First-principles data

rhombohedral Tl3PrS3 (space group R-3, no. 148) by HSE06 -> density ρ 6.17 g/cc, decomposition energy ΔEd (compound minus competing phases) 36 meV/atom
rhombohedral Sc8N5 (space group R-3m, no. 166) by r2SCAN -> density ρ 3.77 g/cc, decomposition energy ΔEd (compound minus competing phases) 28 meV/atom, cohesive energy (E_coh) 5.98 eV/atom, DOS at the Fermi level 0.48 per eV per atom
monoclinic Cu2ZnSnSe2S2 (space group C2, no. 5) by r2SCAN -> density ρ 5.17 g/cc, decomposition energy ΔEd (compound minus competing phases) 18 meV/atom, cohesive energy (E_coh) 3.44 eV/atom
ScAu2 (space group I4/mmm) by r2SCAN -> density ρ 13.28 g/cc, decomposition energy ΔEd (compound minus competing phases) -94 meV/atom, cohesive energy (E_coh) 4.47 eV/atom, DOS at the Fermi level 0.34 per eV per atom
tetragonal Ti3P (space group P42/n, no. 86) by r2SCAN -> density ρ 4.72 g/cc, decomposition energy ΔEd (compound minus competing phases) -53 meV/atom, cohesive energy (E_coh) 5.29 eV/atom, DOS at the Fermi level 0.61 per eV per atom [measured: density = 4.624 g/cm³ (X-ray)]
hexagonal gallium mononitride by r2SCAN -> density ρ 6.09 g/cc, decomposition energy ΔEd (compound minus competing phases) -625 meV/atom, cohesive energy (E_coh) 4.44 eV/atom [measured: density = 6.07 g/cm³ (hexagonal), cohesive energy = 206 kcal/mol, or 4.47 eV per atom]
orthorhombic Tc4FeAl5 (space group Pmmm, no. 47) by r2SCAN -> density ρ 6.91 g/cc, decomposition energy ΔEd (compound minus competing phases) 168 meV/atom, cohesive energy (E_coh) 5.05 eV/atom, DOS at the Fermi level 0.47 per eV per atom
tetragonal Y2SiSe (space group I41/amd, no. 141) by r2SCAN -> density ρ 4.79 g/cc, decomposition energy ΔEd (compound minus competing phases) 11 meV/atom, cohesive energy (E_coh) 5.40 eV/atom, DOS at the Fermi level 0.13 per eV per atom
Sc2SbSe (space group Pmmn) by r2SCAN -> density ρ 5.16 g/cc, decomposition energy ΔEd (compound minus competing phases) 33 meV/atom, cohesive energy (E_coh) 4.74 eV/atom, DOS at the Fermi level 0.44 per eV per atom
trigonal CaAu6Bi2 (space group P3m1, no. 156) by r2SCAN+rVV10 -> density ρ 14.39 g/cc, decomposition energy ΔEd (compound minus competing phases) 15 meV/atom, cohesive energy (E_coh) 3.62 eV/atom, DOS at the Fermi level 0.29 per eV per atom
rhombohedral Hf4N3 (space group R-3m, no. 166) by r2SCAN -> density ρ 13.55 g/cc, cohesive energy (E_coh) 7.38 eV/atom, DOS at the Fermi level 0.291 per eV per atom
Ti3GaC (space group Pm-3m) by r2SCAN -> density ρ 5.25 g/cc, decomposition energy ΔEd (compound minus competing phases) 54 meV/atom, cohesive energy (E_coh) 5.61 eV/atom, DOS at the Fermi level 0.56 per eV per atom
Sr4Fe4O11 (space group Cmmm) by r2SCAN -> density ρ 5.44 g/cc, decomposition energy ΔEd (compound minus competing phases) -15 meV/atom, cohesive energy (E_coh) 5.35 eV/atom
cubic ordered Sn0.125Si0.875 (space group P-43m, no. 215) by r2SCAN+rVV10 -> density ρ 3.03 g/cc, decomposition energy ΔEd (compound minus competing phases) 78 meV/atom, cohesive energy (E_coh) 4.57 eV/atom
Th3P4-type La3S4 by r2SCAN -> density ρ 5.39 g/cc, decomposition energy ΔEd (compound minus competing phases) 25 meV/atom, cohesive energy (E_coh) 5.84 eV/atom, DOS at the Fermi level 0.94 per eV per atom [measured: density = 5.44 g/cm³ (x-ray), cohesive energy = 971.2 kcal/mol]
orthorhombic Zr3RuO (space group Cmcm, no. 63) by r2SCAN -> density ρ 7.73 g/cc, decomposition energy ΔEd (compound minus competing phases) 50 meV/atom, cohesive energy (E_coh) 6.66 eV/atom, DOS at the Fermi level 0.49 per eV per atom